Calculated properties

an isolated pair of neutral Cl and Pt atoms, lowest electronic state found, relative to the separate atoms / scalar-relativistic ωB97M-V (remark: not checked against measurements; lacks spin-orbit coupling, which matters here) / interaction potential at an internuclear distance of 1 Å 133.5 eV / interaction potential at an internuclear distance of 1.1 Å 82.15 eV / interaction potential at an internuclear distance of 1.2 Å 50.60 eV / interaction potential at an internuclear distance of 1.3 Å 30.66 eV / interaction potential at an internuclear distance of 1.4 Å 17.82 eV / interaction potential at an internuclear distance of 1.5 Å 9.505 eV
an isolated pair of neutral Si atoms, lowest electronic state found, relative to the separate atoms / scalar-relativistic CCSD(T) (remark: not checked against measurements) / interaction potential at an internuclear distance of 1.5 Å 4.608 eV / interaction potential at an internuclear distance of 1.6 Å 1.667 eV / interaction potential at an internuclear distance of 1.8 Å -1.421 eV / interaction potential at an internuclear distance of 2 Å -2.786 eV
Si–Os pair (neutral atoms, isolated), state: lowest found, energy reference: free atoms / scalar-relativistic r²SCAN (remark: not checked against measurements; lacks spin-orbit coupling, which matters here) / interaction potential at an internuclear distance of 1.5 Å 7.811 eV / interaction potential at an internuclear distance of 1.6 Å 2.773 eV / interaction potential at an internuclear distance of 1.8 Å -2.563 eV / interaction potential at an internuclear distance of 2 Å -4.360 eV
He–Au pair (neutral atoms, isolated), state: lowest found, energy reference: free atoms / scalar-relativistic CCSD(T) (remark: not checked against measurements) / interaction potential at an internuclear distance of 0.35 Å 716.3 eV / interaction potential at an internuclear distance of 0.4 Å 504.9 eV / interaction potential at an internuclear distance of 0.45 Å 362.3 eV / interaction potential at an internuclear distance of 0.5 Å 264.3 eV / interaction potential at an internuclear distance of 0.6 Å 147.0 eV / interaction potential at an internuclear distance of 0.7 Å 85.86 eV
Na–Br pair (neutral atoms, isolated), state: lowest found, energy reference: free atoms / scalar-relativistic ωB97M-V (remark: not checked against measurements) / interaction potential at an internuclear distance of 0.5 Å 794.5 eV / interaction potential at an internuclear distance of 0.6 Å 466.2 eV / interaction potential at an internuclear distance of 0.7 Å 273.6 eV / interaction potential at an internuclear distance of 0.8 Å 163.1 eV / interaction potential at an internuclear distance of 0.9 Å 101.0 eV / interaction potential at an internuclear distance of 1 Å 65.24 eV
isolated neutral Ir–Ir atom pair, state: lowest found, energy reference: free atoms / scalar-relativistic PBE0 (remark: not checked against measurements; lacks spin-orbit coupling, which matters here) / interaction potential at an internuclear distance of 1.1 Å 185.5 eV / interaction potential at an internuclear distance of 1.2 Å 111.6 eV / interaction potential at an internuclear distance of 1.3 Å 66.22 eV / interaction potential at an internuclear distance of 1.4 Å 38.38 eV / interaction potential at an internuclear distance of 1.5 Å 21.34 eV / interaction potential at an internuclear distance of 1.6 Å 10.98 eV
an isolated pair of neutral Li and Rh atoms, lowest electronic state found, relative to the separate atoms / scalar-relativistic CCSD(T) (remark: not checked against measurements) / interaction potential at an internuclear distance of 0.8 Å 59.10 eV / interaction potential at an internuclear distance of 0.9 Å 35.39 eV / interaction potential at an internuclear distance of 1 Å 20.98 eV / interaction potential at an internuclear distance of 1.1 Å 12.33 eV / interaction potential at an internuclear distance of 1.2 Å 7.202 eV / interaction potential at an internuclear distance of 1.3 Å 4.175 eV
an isolated pair of neutral H and Ba atoms, lowest electronic state found, relative to the separate atoms / scalar-relativistic ωB97M-V (remark: not checked against measurements) / interaction potential at an internuclear distance of 0.25 Å 745.1 eV / interaction potential at an internuclear distance of 0.3 Å 502.0 eV / interaction potential at an internuclear distance of 0.35 Å 352.2 eV / interaction potential at an internuclear distance of 0.4 Å 257.0 eV / interaction potential at an internuclear distance of 0.45 Å 193.7 eV / interaction potential at an internuclear distance of 0.5 Å 149.6 eV
O–Te pair (neutral atoms, isolated), state: lowest found, energy reference: free atoms / scalar-relativistic PBE0 (remark: not checked against measurements) / interaction potential at an internuclear distance of 1.1 Å 39.37 eV / interaction potential at an internuclear distance of 1.2 Å 21.01 eV / interaction potential at an internuclear distance of 1.3 Å 9.748 eV / interaction potential at an internuclear distance of 1.4 Å 3.039 eV / interaction potential at an internuclear distance of 1.5 Å -0.800 eV / interaction potential at an internuclear distance of 1.6 Å -2.849 eV
P–Ag pair (neutral atoms, isolated), state: lowest found, energy reference: free atoms / scalar-relativistic PBE0 (remark: not checked against measurements) / interaction potential at an internuclear distance of 0.6 Å 746.7 eV / interaction potential at an internuclear distance of 0.7 Å 457.2 eV / interaction potential at an internuclear distance of 0.8 Å 283.2 eV / interaction potential at an internuclear distance of 0.9 Å 171.0 eV / interaction potential at an internuclear distance of 1 Å 104.4 eV / interaction potential at an internuclear distance of 1.1 Å 64.79 eV
Ag–Hf pair (neutral atoms, isolated), state: lowest found, energy reference: free atoms / scalar-relativistic Hartree-Fock (remark: not checked against measurements; lacks spin-orbit coupling, which matters here) / interaction potential at an internuclear distance of 1.8 Å 8.853 eV / interaction potential at an internuclear distance of 2 Å 4.223 eV / interaction potential at an internuclear distance of 2.2 Å 1.838 eV / interaction potential at an internuclear distance of 2.4 Å 0.603 eV
Sr–Pb pair (neutral atoms, isolated), state: lowest found, energy reference: free atoms / scalar-relativistic CCSD(T) (remark: not checked against measurements) / interaction potential at an internuclear distance of 0.45 Å 5123.2 eV / interaction potential at an internuclear distance of 0.5 Å 3659.8 eV / interaction potential at an internuclear distance of 0.6 Å 2010.9 eV / interaction potential at an internuclear distance of 0.7 Å 1188.7 eV / interaction potential at an internuclear distance of 0.8 Å 723.3 eV / interaction potential at an internuclear distance of 0.9 Å 448.6 eV